Task: estimate the r²SCAN result for TaRuP [Pnma, #62] (r²SCAN meta-GGA geometry, axes labelled c, a, b from longest to shortest).
Answer: ballistic-limit conductance per cross-sectional area, current crossing the (001) plane 0.136 ×10¹⁵ S/m², ballistic-limit conductance per cross-sectional area, current crossing the (100) plane 0.196 ×10¹⁵ S/m², ballistic-limit conductance per cross-sectional area, current crossing the (010) plane 0.210 ×10¹⁵ S/m², ballistic-limit conductance per cross-sectional area, current crossing the (110) plane 0.211 ×10¹⁵ S/m², ballistic-limit conductance per cross-sectional area, current crossing the (101) plane 0.178 ×10¹⁵ S/m² and ballistic-limit conductance per cross-sectional area, current crossing the (011) plane 0.201 ×10¹⁵ S/m²